Simulation summary

In2Hf2O7 [C2/m] was studied in MACE-MPA-0 (machine-learned potential) (remark: doubtful: the cell is unstable against strain in DFT), where its bulk modulus equals 101 GPa.